First-principles data

1. the reaction CH3NH2* → CH3* + NH2* on Pt(111): r2SCAN+rVV10//rev-vdW-DF2 (remark: the same calculation in rev-vdW-DF2 missed its lab check) forward barrier Ea,fwd, referenced to the adsorbed reactant 2.34 eV, apparent activation energy relative to the gas-phase reactant 0.70 eV
2. the reaction CH3CH2CH* → CH3CH2C* + H* on Mo/Si-terminated tetragonal MoSi2(110): optB88-vdW//rev-vdW-DF2 (remark: the same calculation in rev-vdW-DF2 missed its lab check) forward barrier Ea,fwd, referenced to the adsorbed reactant 0.19 eV
3. the reaction Al(N(CH3)2)3* → Al(N(CH3)2)2* + N(CH3)2* on Al-terminated θ-CuAl2(001) precovered with 3.3 (Cp) per nm², 1.83 nm² cell: rev-vdW-DF2 (remark: this method missed its lab check on clean surfaces' barriers; the surface itself rearranges; the layer rearranges into a higher form than its reference, and a lower one may exist; the search may have missed a lower arrangement of the layer) forward barrier Ea,fwd, referenced to the adsorbed reactant 1.62 eV, apparent activation energy relative to the gas-phase reactant 0.72 eV
4. the reaction Al(acac)(CH3)* → Al(acac)* + CH3* on Rh(100), acac: acetylacetonate: rev-vdW-DF2 (remark: this method missed its lab check) forward barrier Ea,fwd, referenced to the adsorbed reactant 0.72 eV
5. reaction Al(iPr-amd)Cl2* → AlCl2* + iPr-amd* on Al/Cu-terminated η2-CuAl(001) (axes b < c < a), iPr-amd: N,N'-diisopropylacetamidinate: rev-vdW-DF2 (remark: this method missed its lab check) forward barrier Ea,fwd, referenced to the adsorbed reactant 0.23 eV, apparent activation energy relative to the gas-phase reactant -1.46 eV
6. *CCHCHCC → *CHCC + *CHC on the Si-terminated (110) facet of Mo5Si3: r2SCAN+rVV10//rev-vdW-DF2 (remark: the same calculation in rev-vdW-DF2 missed its lab check) forward barrier Ea,fwd, referenced to the adsorbed reactant 1.95 eV
7. elementary step CH3CH2I(ad) → CH3CHI(ad) + H(ad) on acac-modified Mo(110) (ligand density 2.3 nm⁻²), 1.75 nm² cell, acac: acetylacetonate: r2SCAN+rVV10//rev-vdW-DF2 (remark: the same calculation in rev-vdW-DF2 missed its lab check on clean surfaces' barriers; the layer has a lower arrangement that the search missed) forward barrier Ea,fwd, referenced to the adsorbed reactant 0.99 eV
8. reaction Ru(PhEt)(chd)* → Ru(cyclo[C(CH2CH2)CHCHCHCHCH])(chd)* + H* on Ru(10-15) precovered with 1.2 PhEt per nm², 1.69 nm² cell, PhEt: ethylbenzene, chd: 1,3-cyclohexadiene: r2SCAN+rVV10//rev-vdW-DF2 (remark: the same calculation in rev-vdW-DF2 missed its lab check on clean surfaces' barriers; an adsorbate's ring lies on the surface, and has nearly left its metal) forward barrier Ea,fwd, referenced to the adsorbed reactant 0.97 eV
9. CH3CH(CH3)OH* dissociation to CH3CH(CH2)OH* + H* on CO/Ir(111) with 7.8 CO species/nm², 1.03 nm² of surface per periodic cell: RPBE//rev-vdW-DF2 (remark: the layer rearranges into a higher form than its reference, and a lower one may exist; the reactant is unbound in this method, so this means little) forward barrier Ea,fwd, referenced to the adsorbed reactant 1.38 eV
10. the reaction Ta(CH3)3Cl2* → Ta(CH2)(CH3)2Cl2* + H* on Al-terminated Al3Ta(110) precovered with 17.9 Ta per nm², 1.4 nm² cell: optB88-vdW//rev-vdW-DF2 (remark: the same calculation in rev-vdW-DF2 missed its lab check on clean surfaces' barriers; it may split as it lands) forward barrier Ea,fwd, referenced to the adsorbed reactant 0.28 eV
11. reaction Si2H6* → 2 SiH3* on Si-terminated TaSi2(10-12) precovered with 15.7 F per nm², 1.53 nm² of surface per periodic cell: RPBE//rev-vdW-DF2 (remark: the surface itself rearranges; the layer rearranges into a lower form than its reference; it may split as it lands; the layer has a lower arrangement that the search missed; the barrier may be too high, as the path starts above the reactants' lowest state; counts from the reactant's rearranged layer; the top may be too high, as its layer is in a higher form than the reactant's; the search may have missed a lower arrangement of the layer; may include a further rebuilding of the surface; a lower path, on which other bonds change too, may exist; the reactant is unbound in this method, so this means little) forward barrier Ea,fwd, referenced to the adsorbed reactant 2.18 eV
12. CH3CH(CH2)CH3* → CH3C(CH2)CH3* + H* on Al/Ru-terminated RuAl(110): r2SCAN+rVV10//rev-vdW-DF2 (remark: the same calculation in rev-vdW-DF2 missed its lab check; the slab's lower magnetic state isn't used) forward barrier Ea,fwd, referenced to the adsorbed reactant 0.09 eV
13. splitting of surface-bound Mo(NH3)I2 into surface-bound Mo(NH3)I and one iodine adatom on the (001) face of beta-Mo2N terminated by molybdenum and nitrogen: rev-vdW-DF2 (remark: this method missed its lab check; the saddle has no imaginary mode on a rigid slab; the saddle is mainly another motion than the bond's breaking) forward barrier Ea,fwd, referenced to the adsorbed reactant 0.01 eV
14. the reaction CH2CC* → CHCC* + H* on Al-terminated NiAl(100): rev-vdW-DF2 (remark: this method missed its lab check) forward barrier Ea,fwd, referenced to the adsorbed reactant 1.45 eV
15. the reaction Pt(CH3)2(CO)2* → Pt(CH3)(CO)2* + CH3* on Si-terminated PtSi(011) (axes b < a < c) precovered with 15.8 Si per nm², 1.58 nm² cell: r2SCAN+rVV10//rev-vdW-DF2 (remark: the same calculation in rev-vdW-DF2 missed its lab check on clean surfaces' barriers; the surface itself rearranges; the barrier may be too high, as the path starts above the reactants' lowest state; the search may have missed a lower arrangement of the layer) forward barrier Ea,fwd, referenced to the adsorbed reactant 0.66 eV
16. the reaction SiHBr3* → SiHBr2* + Br* on W(110): RPBE//rev-vdW-DF2 (remark: it probably has a faster way to split; the reactant is unbound in this method, so this means little) forward barrier Ea,fwd, referenced to the adsorbed reactant 0.07 eV
17. CH3C(CH2)NH2* → CH3C(CH)NH2* + H* on Co/Si-terminated CoSi2(110): optB88-vdW//rev-vdW-DF2 (remark: the same calculation in rev-vdW-DF2 missed its lab check) forward barrier Ea,fwd, referenced to the adsorbed reactant 1.22 eV, apparent activation energy relative to the gas-phase reactant -0.53 eV
18. HCN* scission to CH* + N* on Si-terminated NbSi2 (10-12) precovered by 2.0 N nm⁻², 1.53 nm² of surface per periodic cell: r2SCAN+rVV10//rev-vdW-DF2 (remark: the same calculation in rev-vdW-DF2 missed its lab check on clean surfaces' barriers; the surface itself rearranges; the search may have missed a lower arrangement of the layer) forward barrier Ea,fwd, referenced to the adsorbed reactant 0.97 eV, reverse Ea relative to isolated adsorbed products 1.90 eV, ΔΔE_TS (covered − clean, each vs. gas phase) 0.10 eV
19. dissociation of adsorbed COH into CO* and H* on Al-terminated Ni2Al3(10-11): RPBE//rev-vdW-DF2 forward barrier Ea,fwd, referenced to the adsorbed reactant 1.43 eV
20. the reaction AlH(CH3)2* → Al(CH3)2* + H* on Al/Ir-terminated IrAl(110) precovered with 7.8 CH3 per nm², 1.02 nm² cell: optB88-vdW//rev-vdW-DF2 (remark: the same calculation in rev-vdW-DF2 missed its lab check on clean surfaces' barriers; an adsorbed state may be short-lived; the surface itself rearranges; the layer rearranges into a higher form than its reference, and a lower one may exist) forward barrier Ea,fwd, referenced to the adsorbed reactant 1.07 eV, reverse Ea relative to isolated adsorbed products 1.34 eV
21. process Hf(NH3)F4(a) → Hf(NH2)(HF)F3(a) at the Hf/N-terminated HfN(100) surface: optB88-vdW//rev-vdW-DF2 (remark: the same calculation in rev-vdW-DF2 missed its lab check) forward barrier Ea,fwd, referenced to the adsorbed reactant 1.56 eV
22. H loss from adsorbed cyclo[CCHCHCHCH] to give adsorbed cyclo[CCCHCHCH] and adsorbed H on Sc/Si-terminated ScSi(010) (axes ordered c < a < b): r2SCAN+rVV10//rev-vdW-DF2 (remark: the same calculation in rev-vdW-DF2 missed its lab check) forward barrier Ea,fwd, referenced to the adsorbed reactant 1.25 eV
23. reaction Ti(CH3CH(CH3)O)2* → Ti(CH3CH(CH2)O)(CH3CH(CH3)O)* + H* on Si/Ti-terminated C54-TiSi2(131) (axes a < b < c): r2SCAN+rVV10//rev-vdW-DF2 (remark: the same calculation in rev-vdW-DF2 missed its lab check; the barrier may be too low, as DFT didn't follow the whole path) forward barrier Ea,fwd, referenced to the adsorbed reactant 0.86 eV
24. the reaction Si3H8* → SiH3SiH2SiH2* + H* on Ru/Si-terminated CsCl-type RuSi(110) precovered with 3.1 PF3 per nm², 0.97 nm² cell: optB88-vdW//rev-vdW-DF2 (remark: the same calculation in rev-vdW-DF2 missed its lab check on clean surfaces' barriers; an adsorbate has partly split; it may split as it lands) forward barrier Ea,fwd, referenced to the adsorbed reactant 0.31 eV